First-principles data

compound; system; functional; remark; result
AlN in non-crystalline form; reaction Al-N + HF → Al-F + H-N of one molecule with one Al-N bond, at one 1.86 Å bond picked for a low product, with the attacked Al bonded to 4 N, and the leaving N to 4 Al at angles of 94°, 101° and 139° to the bond; PBE0-D3(BJ) on r²SCAN+rVV10 geometries; a learned potential made the glass; computed band gap at Γ of the host cell before the molecule is added 4.45 eV
hydrogenated a-SiCN containing 21 atom % H (Si46N32C26H28 supercell); reaction Si-N + NH3 → Si-NH2 + H-N of one molecule with one Si-N bond, N bound to 3 Si is displaced from Si with 3 N and 1 C ligands, at a single representative 1.81 Å bond forming Si–N–Si angles of 113° and 121°; PBE0-D3(BJ) on r²SCAN+rVV10 geometries; "the glass is a bond-switching model; this glass's gap and easiest reactions may be those of defects"; "computed band gap at Γ of the host cell before the molecule is added 4.64 eV; computed E_g (supercell, Γ, pre-reaction complex) 4.69 eV; computed Γ-point electronic gap of the cell in the reaction's final state 4.54 eV"
Al2SiO5 in non-crystalline form; reaction Si-O + NH3 → Si-NH2 + H-O of one molecule with one Si-O bond, at one typical 1.66 Å bond of the attacked SiO4 unit, leaving O shared by 1 Si and 2 Al, its other bonds at 106° and 116° to this one; r²SCAN+rVV10; a learned potential made the glass; "computed band gap at Γ of the host cell before the molecule is added 4.53 eV; computed E_g (supercell, Γ, pre-reaction complex) 4.56 eV"
Al3O3N in non-crystalline form; reaction Al-N + H2O → Al-OH + H-N of one molecule with one Al-N bond, attack at Al with 2 O and 2 N nearest neighbors, breaking a typical 1.89 Å bond to N, which has 4 Al neighbors and bond angles of 95°, 105° and 127° with that bond; PBE0-D3(BJ) on r²SCAN+rVV10 geometries; "a learned potential made the glass; the molecule falls apart with no barrier; the attacked bond doesn't fully break"; computed Γ-point electronic gap of the cell in the reaction's final state 5.45 eV
Hf2Si2O5N2 in non-crystalline form; reaction Si-N + H2O → Si-OH + H-N of one molecule with one Si-N bond, one representative 1.69 Å bond, attacked Si coordinated by 2 O and 2 N, leaving N by 3 Si at 120° and 151° to that bond; r²SCAN+rVV10; a learned potential made the glass; "computed band gap at Γ of the host cell before the molecule is added 3.14 eV; computed E_g (supercell, Γ, pre-reaction complex) 3.24 eV"
amorphous SiO2 (OH/Si = 1/6, modeled as Si36O75H6); reaction Si-O + H2 → Si-H + H-O of one molecule with one Si-O bond, local geometry of one site selected for a low transition state: Si–O 1.64 Å, Si–O–Si 120°, 4 O nearest neighbours at the attacked Si, 2 Si at the leaving O; PBE0-D3(BJ) on r²SCAN+rVV10 geometries; the glass is a bond-switching model; "computed band gap at Γ of the host cell before the molecule is added 8.18 eV; computed E_g (supercell, Γ, pre-reaction complex) 8.17 eV; computed zone-centre energy gap of the cell at the reaction's saddle point 7.90 eV; computed Γ-point electronic gap of the cell in the reaction's final state 8.01 eV"
Y2Si2O7 in non-crystalline form; reaction Y-O + H2O → Y-OH + H-O of one molecule with one Y-O bond, one reaction site selected for a low transition state, bond length 2.39 Å, 8 O on the attacked Y, 1 Si and 2 Y on the leaving O, angles to that bond at O of 92° and 112°; PBE0-D3(BJ) on r²SCAN+rVV10 geometries; "a learned potential made the glass; the molecule falls apart with no barrier"; computed Γ-point electronic gap of the cell in the reaction's final state 6.67 eV
amorphous SiO2; reaction Si-O + H2O → Si-OH + H-O of one molecule with one Si-O bond, at one 1.63 Å bond picked for a low transition state, with the attacked Si bonded to 4 O, and the leaving O to 2 Si at an angle of 117° to the bond; PBE0-D3(BJ) on r²SCAN+rVV10 geometries; a learned potential made the glass; "computed band gap at Γ of the host cell before the molecule is added 8.30 eV; computed E_g (supercell, Γ, pre-reaction complex) 7.54 eV"
hydrogenated a-SiCN containing 39 atom % H (Si36N22C28H54 supercell); reaction Si-C + HCl → Si-Cl + H-C of one molecule with one Si-C bond, scission of one 1.92 Å bond chosen for its low-lying transition state, with 2 N and 2 C around the attacked silicon and 1 H and 3 Si around the leaving carbon, whose other bonds lie 93°, 102° and 146° from it; PBE0-D3(BJ) on r²SCAN+rVV10 geometries; "the glass is a bond-switching model; the highest of 2 saddles"; computed zone-centre energy gap of the cell at the reaction's saddle point 4.60 eV
non-crystalline silicon oxycarbide containing 9 atom % C but no H (simulation cell Si42C10O64); reaction Si-O + H2O → Si-OH + H-O of one molecule with one Si-O bond, site selected as typical, Si–O distance 1.63 Å, first shell of 3 O and 1 C for the attacked Si and 2 Si for the leaving O, Si–O–Si = 139°; PBE0-D3(BJ) on r²SCAN+rVV10 geometries; the glass is a bond-switching model; "computed band gap at Γ of the host cell before the molecule is added 7.16 eV; computed E_g (supercell, Γ, pre-reaction complex) 7.07 eV; computed Γ-point electronic gap of the cell in the reaction's final state 6.86 eV"
SrTiO3 in non-crystalline form; reaction Ti-O + H2O → Ti-OH + H-O of one molecule with one Ti-O bond, for cleavage of one typical 1.87 Å bond between the Ti under attack (bound to 4 O) and the departing O (bound to 2 Ti and 2 Sr, at 89°, 91° and 136° to that bond); PBE0-D3(BJ) on r²SCAN+rVV10 geometries; a learned potential made the glass; "computed band gap at Γ of the host cell before the molecule is added 5.25 eV; computed E_g (supercell, Γ, pre-reaction complex) 5.23 eV; computed Γ-point electronic gap of the cell in the reaction's final state 5.39 eV"
amorphous SiBCN with 8% H (modelled as Si28B24N54C8H10); reaction B-N + NH3 → B-NH2 + H-N of one molecule with one B-N bond, at one 1.48 Å bond picked for a low transition state, with the attacked B bonded to 2 N and 1 C, and the leaving N to 2 B and 1 Si at angles of 102° and 112° to the bond; PBE0-D3(BJ) on r²SCAN+rVV10 geometries; "the glass is a bond-switching model; this glass's gap and easiest reactions may be those of defects; the molecule falls apart with next to no barrier"; computed Γ-point electronic gap of the cell in the reaction's final state 4.36 eV
B-doped silica glass with B/Si = 4/15 (simulated as Si30B8O72); reaction B-O + H2O → B-OH + H-O of one molecule with one B-O bond, one representative bond, r = 1.37 Å, attacked atom B (neighbors O ×3), leaving atom O (neighbors B ×1, Si ×1, bond angle 130°); PBE0-D3(BJ) on r²SCAN+rVV10 geometries; the glass is a bond-switching model; "computed band gap at Γ of the host cell before the molecule is added 8.25 eV; computed E_g (supercell, Γ, pre-reaction complex) 7.99 eV; computed zone-centre energy gap of the cell at the reaction's saddle point 8.28 eV; computed Γ-point electronic gap of the cell in the reaction's final state 8.16 eV"
amorphous Zn2SiO4; reaction Si-O + HF → Si-F + H-O of one molecule with one Si-O bond, at one 1.65 Å bond picked as typical, with the attacked Si bonded to 4 O, and the leaving O to 1 Si and 2 Zn at angles of 117° and 134° to the bond; r²SCAN+rVV10; "a learned potential made the glass; the highest of 3 saddles"; computed zone-centre energy gap of the cell at the reaction's saddle point 2.71 eV
phosphosilicate glass with one P to eight Si (modelled as Si32P4O74); reaction Si-O + NH3 → Si-NH2 + H-O of one molecule with one Si-O bond, at one 1.65 Å bond picked for a low transition state, with the attacked Si bonded to 4 O, and the leaving O to 1 P and 1 Si at an angle of 153° to the bond; PBE0-D3(BJ) on r²SCAN+rVV10 geometries; "the glass is a bond-switching model; the highest of 2 saddles"; computed zone-centre energy gap of the cell at the reaction's saddle point 6.64 eV
HfO2 in non-crystalline form; reaction Hf-O + H2 → Hf-H + H-O of one molecule with one Hf-O bond, one bond chosen for a low-lying TS, d(Hf–O) = 2.35 Å, ∠Hf–O–Hf = 101° and 139° from this bond, 6 O on the attacked Hf, 3 Hf on the leaving O; PBE0-D3(BJ) on r²SCAN+rVV10 geometries; a learned potential made the glass; "computed band gap at Γ of the host cell before the molecule is added 6.44 eV; computed E_g (supercell, Γ, pre-reaction complex) 6.50 eV; computed zone-centre energy gap of the cell at the reaction's saddle point 6.23 eV; computed Γ-point electronic gap of the cell in the reaction's final state 6.29 eV"